Calculated properties

We ran r²SCAN+rVV10 on Bi₃Al₂Rb₃ [Cmcm, No. 63] and found that its volume is 38.8 Å³/atom.
When Al₁₁V₉Ti₄ [Cmmm, No. 65] is calculated with DFT (r2SCAN), the volume is 15.1 Å³/atom.